First-principles data

Calculations on TiC (100) (Fm3̄m) covered by Zr₃AlN (021) (Cmcm) with r2SCAN+rVV10 yield a work per unit area to separate the interface into two free surfaces of 3.46 J/m², a minimum distance across the interface d_min of 2.04 Å and an interfacial contact potential of -0.541 eV.
Calculations on AlGaN₂ (100) (Pmc2₁) [wurtzite (11-20)] covered by LaAlO₃ (011̄2) (R3̄c), coincidence cell 3 with r2SCAN+rVV10 yield a minimum distance across the interface d_min of 1.79 Å.